First-principles data

Within PET-OMat-S (machine-learned potential), Ca2Pb3Sb3 (P-4m2) is found to have a G_VRH of 6.25 GPa, a VRH-averaged elastic modulus E of 17.82 GPa, a C11 of 48.88 GPa, a C12 of 44.41 GPa, a C13 of 31.46 GPa and a C33 of 46.89 GPa.

Within PET-MAD-S 1.6 (machine-learned potential), ordered Cd₀.₃₇₅Mg₀.₁₂₅Zn₀.₅S₀.₆₂₅Se₀.₃₇₅ (Cm) is found to have a G_VRH of 21.60 GPa, a VRH-averaged elastic modulus E of 57.93 GPa, a Γ-point frequency of the computational cell's topmost phonon branch of 371.6 1/cm and an alloy formation enthalpy from the Cm parent compounds Cd₃Zn₅S₅Se₃ and Cd₃Mg₅S₅Se₃ of 7.135 meV/atom.

ScAlO₃ (R3c) was studied in rigid-ion Morse (force field), where its G_VRH equals 106.2 GPa, its VRH-averaged elastic modulus E equals 272.9 GPa, its C11 equals 408.2 GPa, its C12 equals 170.7 GPa, its C13 equals 119.5 GPa and its C33 equals 302.4 GPa. As measured, ScAlO3 (perovskite, Pnma) has a shear modulus of 140 GPa (isotropic aggregate value).

Within GGA-PBE, Na₂LiCo₃O₆ (C2/m) is found to have a G_VRH of 85.33 GPa, a VRH-averaged elastic modulus E of 213.0 GPa, a ν_VRH of 0.248, a v_L (polycrystal) of 7.229 km s⁻¹ and a transverse acoustic velocity v_T in polycrystalline form of 4.183 km s⁻¹.